Calculated properties

## PbCdSn₂S₄ (Pm, no. 6)
rVV10 results
G_H: 16.85 GPa
polycrystalline Young's modulus (Hill): 43.70 GPa
ν_H: 0.296

## PtAu₂Zn (P4mm, no. 99)
PET-OMAD-S (machine-learned potential) results
G_H: 30.33 GPa
polycrystalline Young's modulus (Hill): 85.85 GPa
elastic stiffness coefficient c11: 217.6 GPa
elastic stiffness coefficient c12: 135.5 GPa
elastic stiffness coefficient c13: 160.4 GPa
elastic stiffness coefficient c33: 178.0 GPa

## Co₂PtAl₃ (P4/mmm, no. 123)
MACE-MPA-0 (machine-learned potential) results
remark: doubtful: it relaxed to a cell whose proportions differ from the given one's by over 8%
G_H: 71.16 GPa
polycrystalline Young's modulus (Hill): 190.2 GPa
elastic stiffness coefficient c11: 261.1 GPa
elastic stiffness coefficient c12: 147.4 GPa
elastic stiffness coefficient c13: 175.4 GPa
elastic stiffness coefficient c33: 225.9 GPa

## kesterite CuAgZnSnS₄
vdW-DF-cx results
G_H: 18.61 GPa
polycrystalline Young's modulus (Hill): 51.12 GPa
ΔH_mix relative to Cu₂ZnSnS₄ (I4̄2m) and Ag₂ZnSnS₄ (I4̄2m): 4.398 meV per atom
ν_H: 0.373
longitudinal sound velocity v_l (polycrystalline): 4.442 km/s
shear sound speed (polycrystalline): 1.999 km/s

## KNa2YBr5Cl (P1)
PET-MAD-S 1.6 (machine-learned potential) results
G_H: 6.03 GPa
polycrystalline Young's modulus (Hill): 16.15 GPa
ω_max(Γ) of the simulation cell: 240.3 cm-1
ΔH_mix relative to KNa₂YCl₆ (R3) and KNa₂YBr₆ (R3): -2.100 meV per atom
ν_H: 0.338
longitudinal sound velocity v_l (polycrystalline): 2.812 km/s

## CsSnF₃ (cesium tin fluoride) (Pnma, no. 62)
PET-MAD-S 1.6 (machine-learned potential) results
G_H: 9.10 GPa
polycrystalline Young's modulus (Hill): 23.59 GPa
ν_H: 0.296
longitudinal sound velocity v_l (polycrystalline): 2.601 km/s
shear sound speed (polycrystalline): 1.399 km/s
elastic Debye temperature θ_D: 165.8 K

## Ba₄Mg₄Bi₂SbAsH₄ (Pm, no. 6)
PET-OMAD-S (machine-learned potential) results
G_H: 20.23 GPa
polycrystalline Young's modulus (Hill): 49.56 GPa
ω_max(Γ) of the simulation cell: 813.1 cm-1
ΔH_mix relative to Ba₂Mg₂BiSbH₂ (P21/m) and Ba₂Mg₂BiAsH₂ (P21/m): 1.778 meV per atom
ν_H: 0.225
longitudinal sound velocity v_l (polycrystalline): 3.251 km/s

## ordered Mg₀.₅Cd₀.₅Te₀.₂₅S₀.₇₅ (Cm, no. 8)
MACE-MPA-0+D3(BJ) (machine-learned potential) results
G_H: 12.83 GPa
polycrystalline Young's modulus (Hill): 35.46 GPa
ω_max(Γ) of the simulation cell: 346.2 cm-1
ΔH_mix relative to MgCdTe₂ (Cm) and MgCdS₂ (Cm): 48.01 meV per atom
ν_H: 0.383
longitudinal sound velocity v_l (polycrystalline): 4.136 km/s

## SiTe (Cmc21)
r²SCAN+D3(BJ) results
G_H: 18.35 GPa
polycrystalline Young's modulus (Hill): 45.07 GPa
ν_H: 0.228

## Cd8SeTe7 (R3m)
DFT (PBEsol) results
G_H: 14.22 GPa
polycrystalline Young's modulus (Hill): 38.36 GPa
elastic stiffness coefficient c11: 65.15 GPa
elastic stiffness coefficient c12: 32.61 GPa

## Ti₂MnIn (P4/mmm, no. 123)
MACE-MPA-0 (machine-learned potential) results
remark: doubtful: it relaxed to a cell whose proportions differ from the given one's by over 8%
G_H: 32.25 GPa
polycrystalline Young's modulus (Hill): 87.49 GPa
elastic stiffness coefficient c11: 193.8 GPa
elastic stiffness coefficient c12: 37.35 GPa
elastic stiffness coefficient c13: 89.19 GPa
elastic stiffness coefficient c33: 107.8 GPa

## ordered Cd₀.₂Zn₀.₈S₀.₄Te₀.₆ (Cm, no. 8)
DFT (PBEsol) results
G_H: 24.39 GPa
polycrystalline Young's modulus (Hill): 63.96 GPa
ν_H: 0.311
longitudinal sound velocity v_l (polycrystalline): 4.057 km/s
shear sound speed (polycrystalline): 2.124 km/s

## ScSb₃Se₄Te₂ (Pm, no. 6)
SevenNet-0+D3(BJ) (machine-learned potential) results
G_H: 11.84 GPa
polycrystalline Young's modulus (Hill): 32.44 GPa
ν_H: 0.370

## BiSb₃S₂Te₄ (Pm, no. 6)
PET-OMat-S+D3(BJ) (machine-learned potential) results
G_H: 17.98 GPa
polycrystalline Young's modulus (Hill): 45.62 GPa
ν_H: 0.269

## Li₅CuO₄ (P1̄, no. 2)
SevenNet-0 (machine-learned potential) results
G_H: 35.05 GPa
polycrystalline Young's modulus (Hill): 87.99 GPa
ν_H: 0.255
longitudinal sound velocity v_l (polycrystalline): 6.082 km/s
shear sound speed (polycrystalline): 3.487 km/s
elastic Debye temperature θ_D: 547.5 K

## BaMgBiH (P4/nmm, no. 129)
MACE-MPA-0 (machine-learned potential) results
G_H: 18.29 GPa
polycrystalline Young's modulus (Hill): 45.02 GPa
elastic stiffness coefficient c11: 64.11 GPa
elastic stiffness coefficient c12: 18.23 GPa
elastic stiffness coefficient c13: 21.07 GPa
elastic stiffness coefficient c33: 26.10 GPa

## AgGeSiP₃ (P1, no. 1)
PET-OMAD-S (machine-learned potential) results
G_H: 36.90 GPa
polycrystalline Young's modulus (Hill): 96.76 GPa
ν_H: 0.311
longitudinal sound velocity v_l (polycrystalline): 5.655 km/s
shear sound speed (polycrystalline): 2.961 km/s
elastic Debye temperature θ_D: 364.3 K

## ordered Sn₀.₅Ge₀.₅Se₂ (P4̄2c, no. 112)
PET-OMAD-S (machine-learned potential) results
G_H: 10.35 GPa
polycrystalline Young's modulus (Hill): 26.91 GPa
elastic stiffness coefficient c11: 34.62 GPa
elastic stiffness coefficient c12: 7.82 GPa
elastic stiffness coefficient c13: 23.13 GPa
elastic stiffness coefficient c33: 37.51 GPa

## Pt₄NiCo₅ (Cmmm, no. 65)
PET-OMat-S (machine-learned potential) results
G_H: 98.61 GPa
polycrystalline Young's modulus (Hill): 243.8 GPa
ω_max(Γ) of the simulation cell: 232.9 cm-1
ν_H: 0.236
longitudinal sound velocity v_l (polycrystalline): 4.429 km/s
shear sound speed (polycrystalline): 2.603 km/s

## Sr₂CuGe₂ (C2/m, no. 12)
PET-OMat-S (machine-learned potential) results
G_H: 27.34 GPa
polycrystalline Young's modulus (Hill): 67.59 GPa
ν_H: 0.236
longitudinal sound velocity v_l (polycrystalline): 4.006 km/s
shear sound speed (polycrystalline): 2.354 km/s
elastic Debye temperature θ_D: 262.7 K

## Mg4BiSbP2O12 (Amm2)
MACE-MPA-0 (machine-learned potential) results
G_H: 38.16 GPa
polycrystalline Young's modulus (Hill): 99.16 GPa
ω_max(Γ) of the simulation cell: 1089 cm-1
ΔH_mix relative to Mg₂BiPO₆ (Cmcm) and Mg₂SbPO₆ (Cmcm): -2.169 meV per atom
ν_H: 0.299
longitudinal sound velocity v_l (polycrystalline): 5.460 km/s

## Ag2CdSiSSe3 (Cm)
PET-OMat-S (machine-learned potential) results
G_H: 16.41 GPa
polycrystalline Young's modulus (Hill): 44.28 GPa
ν_H: 0.350
longitudinal sound velocity v_l (polycrystalline): 3.735 km/s
shear sound speed (polycrystalline): 1.795 km/s
elastic Debye temperature θ_D: 204.2 K

## MgHg₂Se₃ (Cm, no. 8)
r2SCAN meta-GGA results
G_H: 14.91 GPa
polycrystalline Young's modulus (Hill): 40.67 GPa
ν_H: 0.364
longitudinal sound velocity v_l (polycrystalline): 3.286 km/s
shear sound speed (polycrystalline): 1.520 km/s
elastic Debye temperature θ_D: 167.1 K

## Ti₂V₂CN₃ (R3̄m, no. 166)
MACE-MPA-0 (machine-learned potential) results
G_H: 150.4 GPa
polycrystalline Young's modulus (Hill): 380.2 GPa
elastic stiffness coefficient c11: 462.1 GPa
elastic stiffness coefficient c12: 177.8 GPa
elastic stiffness coefficient c13: 180.1 GPa
elastic stiffness coefficient c33: 415.2 GPa

## InGa₄AlAs₃N₃ (P1, no. 1)
PET-MAD-S 1.6 (machine-learned potential) results
G_H: 56.15 GPa
polycrystalline Young's modulus (Hill): 143.1 GPa
ω_max(Γ) of the simulation cell: 683.6 cm-1
ΔH_mix relative to InGa₄AlN₆ (P3) and InGa₄AlAs₆ (P3): 223.2 meV per atom
ν_H: 0.274
empirically estimated Vickers hardness: 8.478 GPa

## Al₇P₄SbAs₂ (P1, no. 1)
PET-MAD-S 1.6 (machine-learned potential) results
G_H: 41.83 GPa
polycrystalline Young's modulus (Hill): 104.6 GPa
ω_max(Γ) of the simulation cell: 416.3 cm-1
ΔH_mix relative to Al₇P₄Sb₃ (R3) and Al₇P₄As₃ (R3): 8.010 meV per atom
ν_H: 0.251
empirically estimated Vickers hardness: 6.317 GPa

## ordered SnS₁.₆Se₀.₄ (C2/m, no. 12)
PET-MAD-S 1.6+D3(BJ) (machine-learned potential) results
G_H: 20.90 GPa
polycrystalline Young's modulus (Hill): 52.90 GPa
ν_H: 0.265

## MgTaRh₂ (P4/mmm, no. 123)
MACE-MPA-0 (machine-learned potential) results
G_H: 54.82 GPa
polycrystalline Young's modulus (Hill): 144.4 GPa
elastic stiffness coefficient c11: 218.0 GPa
elastic stiffness coefficient c12: 65.86 GPa
elastic stiffness coefficient c13: 112.4 GPa
elastic stiffness coefficient c33: 166.0 GPa

## MgSbSe₂Br (C2/m, no. 12)
DFT (PBEsol) results
G_H: 20.01 GPa
polycrystalline Young's modulus (Hill): 49.61 GPa
ν_H: 0.240
longitudinal sound velocity v_l (polycrystalline): 3.415 km/s
shear sound speed (polycrystalline): 1.998 km/s

## Ti₂Pt₂Co₃Cu (Pm, no. 6)
EAM (force field) results
G_H: 42.63 GPa
polycrystalline Young's modulus (Hill): 117.9 GPa
ω_max(Γ) of the simulation cell: 300.2 cm-1
ΔH_mix relative to TiPtCu₂ (P21/m) and TiPtCo₂ (P21/m): -1.572 meV per atom
ν_H: 0.383
longitudinal sound velocity v_l (polycrystalline): 4.472 km/s

## Ba8Zn3HgAs2P6 (P1)
SevenNet-0 (machine-learned potential) results
G_H: 13.42 GPa
polycrystalline Young's modulus (Hill): 35.23 GPa
ω_max(Γ) of the simulation cell: 266.2 cm-1
ΔH_mix relative to Ba₄Hg₂AsP₃ (P1) and Ba₄Zn₂AsP₃ (P1): 0.833 meV per atom
ν_H: 0.313
longitudinal sound velocity v_l (polycrystalline): 3.220 km/s

## ordered Mg₀.₅Cd₀.₂₅Hg₀.₂₅Te (I4̄, no. 82)
PET-OMAD-S (machine-learned potential) results
G_H: 9.66 GPa
polycrystalline Young's modulus (Hill): 26.69 GPa
elastic stiffness coefficient c11: 44.36 GPa
elastic stiffness coefficient c12: 33.93 GPa
elastic stiffness coefficient c13: 34.06 GPa
elastic stiffness coefficient c33: 45.16 GPa